Calculated properties

At the transition-state theory on optB88-vdW//r²SCAN+rVV10 (no better than guessing on published processes) level, the initial uptake of (tert-butylimido)tris(dimethylamido)tantalum with no inhibitor on bare W(110) vs. a-SiO2 (4.1 OH/nm²) (precursor at 10 Pa) (remark: r2SCAN+rVV10 missed its lab check on sticking probabilities; first steps on ideal surfaces, not a film's selectivity; one patch of a glass that a learned potential made; the slab has a lower form; this approach missed its lab check on selectivity; uptake on W(110) may be too high) shows a log10 of the uptake rate on W(110) over that on SiO2 (150 °C) of 0.0, a log10 of the uptake rate on W(110) over that on SiO2 (250 °C) of 0.0 and a log10 of the uptake rate on W(110) over that on SiO2 (350 °C) of 0.0.